Calculated properties

PBEsol run on YCu3Ge (P4mm) finished: single-crystal elastic constant C33 = 182.5 GPa, single-crystal elastic constant C44 = 57.57 GPa, free-carrier plasma energy averaged over all directions = 5.517 eV, ab-plane unscreened plasma frequency = 5.237 eV, c-axis Drude plasma frequency = 6.036 eV, direction-averaged ρλ = 10.88 10⁻¹⁶ Ω m²
PBE0-1/3+SOC run on Ba2CaCl6 (P-62m) finished: single-crystal elastic constant C33 = 58.14 GPa, single-crystal elastic constant C44 = 20.28 GPa, Hill-averaged Poisson ratio = 0.315, longitudinal wave speed c_L in a polycrystal = 4.098 km s⁻¹, transverse wave speed c_T in a polycrystalline solid = 2.129 km s⁻¹, elastic-constant Debye temperature T_D = 237.2 K
PBEsol run on HfIr5Al4 (P4/mmm) finished: single-crystal elastic constant C33 = 400.1 GPa, single-crystal elastic constant C44 = 121.5 GPa, Hill-averaged Poisson ratio = 0.282, longitudinal wave speed c_L in a polycrystal = 5.262 km s⁻¹, transverse wave speed c_T in a polycrystalline solid = 2.898 km s⁻¹, elastic-constant Debye temperature T_D = 398.4 K
PBEsol run on LaMgAsO (P4/nmm) finished: single-crystal elastic constant C33 = 89.40 GPa, single-crystal elastic constant C44 = 31.98 GPa, Hill-averaged Poisson ratio = 0.255, longitudinal wave speed c_L in a polycrystal = 4.772 km s⁻¹, transverse wave speed c_T in a polycrystalline solid = 2.737 km s⁻¹, elastic-constant Debye temperature T_D = 334.5 K
PBEsol run on YAgSe2 (P-421m) finished: single-crystal elastic constant C33 = 76.48 GPa, single-crystal elastic constant C44 = 30.22 GPa, Hill-averaged Poisson ratio = 0.288, longitudinal wave speed c_L in a polycrystal = 3.908 km s⁻¹, transverse wave speed c_T in a polycrystalline solid = 2.131 km s⁻¹, elastic-constant Debye temperature T_D = 247.2 K
PBEsol run on TiAuAl (P63/mmc) finished: single-crystal elastic constant C33 = 181.7 GPa, single-crystal elastic constant C44 = 49.79 GPa, Hill-averaged Poisson ratio = 0.315, longitudinal wave speed c_L in a polycrystal = 4.892 km s⁻¹, transverse wave speed c_T in a polycrystalline solid = 2.542 km s⁻¹, elastic-constant Debye temperature T_D = 336.6 K
PBEsol run on HgZn4S3Se2 (R3m) finished: single-crystal elastic constant C33 = 131.5 GPa, single-crystal elastic constant C44 = 22.55 GPa, Hill-averaged Poisson ratio = 0.324, longitudinal wave speed c_L in a polycrystal = 4.321 km s⁻¹, transverse wave speed c_T in a polycrystalline solid = 2.204 km s⁻¹, elastic-constant Debye temperature T_D = 264.3 K
HSE06 run on Rb2CdCl2Br2 (I4/mmm) finished: single-crystal elastic constant C33 = 30.80 GPa, single-crystal elastic constant C44 = 4.90 GPa, Hill-averaged Poisson ratio = 0.310, longitudinal wave speed c_L in a polycrystal = 2.811 km s⁻¹, transverse wave speed c_T in a polycrystalline solid = 1.474 km s⁻¹, elastic-constant Debye temperature T_D = 151.3 K